Compound & Symmetry & System & Functional & Remark & Result \\
\hline
GeInSb2 & R-3m & - & optB88-vdW & - & minimum optical phonon frequency ω_min at the Γ point (imaginary modes negative) 74.09 1/cm \\
C3Ca3Se & Cmmm & ε_[010] = +1.5%, uniaxial & PBEsol & - & volume per atom 21 Å3/atom \\
Bi2Pd & I4/mmm & - & PET-OMAD-S (machine-learned potential) & - & minimum optical phonon frequency ω_min at the Γ point (imaginary modes negative) 41.35 1/cm \\
ordered MgS0.8Se0.2 & C2/m & - & HSE06 & doubtful & harmonic average of the effective mass of holes over crystal directions 0.668 m₀ \\